Calculated properties

With evGW@r2SCAN, we obtain for AgInTe2 (space group P-4m2) a theoretical direct gap Eg,dir of 0.522 eV. When AgInTe2 (I-42d) is measured, the smallest direct gap is 1.12 eV (300 K, absorption). With GGA-PBEsol, we obtain for MoRuTiV (space group F-43m) a bulk resistivity at room temperature of 12.9 μΩ cm. With HSE, we obtain for AlN3Sc2 (space group I4/mmm) (at 4.5 GPa) a theoretical direct gap Eg,dir of 1.419 eV. Calculations on In2Ga2AlSb5 (space group R3m) with HSE12 yield a theoretical direct gap Eg,dir of 0.546 eV. Calculations on Pt2YZn (space group I4/mmm) with RPA@r2SCAN yield an E_f of -0.91 eV per atom. With SevenNet-0 (machine-learned potential), we obtain for omega-Zr a lowest optical-branch frequency at the BZ center (negative for an imaginary mode) of -46.58 cm-1. With HSE, we obtain for AgKNbO4Rb (space group I-4) a theoretical band gap of 3.83 eV. Calculations on NbPt3 (space group Pm-3m) (-0.5% biaxial strain in the (001) plane) with CHGNet 0.3.0 (machine-learned potential) yield a lowest optical-branch frequency at the BZ center (negative for an imaginary mode) of 18.04 cm-1. Calculations on ordered Sr0.5Ca0.5Al (space group Amm2) with GGA-PBEsol (remark: without LO-TO splitting) yield a top zone-centre optical mode of 304 cm-1. With r²SCAN, we obtain for BaHIS (space group P63mc) an effective mass of electrons of 0.76 m_e. Calculations on CdGa3Sc2 (space group P3m1) with GGA-PBEsol (remark: without LO-TO splitting) yield a top zone-centre optical mode of 242 cm-1. Calculations on Ga6InP7 (space group R3m) (+2% biaxial strain in the (0001) plane) with GFN1-xTB (tight binding) yield a ΔE vs. the undeformed cell of 8.051 meV atom⁻¹ and an average in-plane stress (tensile positive) of 2.733 GPa. With GGA-PBEsol, we obtain for GaO (space group Imm2) (+1% uniaxial strain along [010], other dimensions held) a ΔE vs. the undeformed cell of 0.503 meV atom⁻¹ and a longitudinal stress in uniaxial tension (+) or compression (−) of 1.054 GPa. With PET-OMAD-S (machine-learned potential), we obtain for GaN4ScY2 (space group R3m) an E_f of -1.43 eV per atom. With HSE, we obtain for O6Pb2TaZr (space group R3m) an E_f of -2.25 eV per atom. Calculations on AcInSe2 (space group P21/m) with GGA-PBEsol yield a direction-averaged hole mass mh (harmonic mean) of 1.570 m_e, a shear modulus (VRH average) of 30.01 GPa, a Hill-averaged Young's modulus of 76.17 GPa, a Poisson's ratio (Voigt–Reuss–Hill average) of 0.269 and a vL (polycrystal) of 3.562 km/s.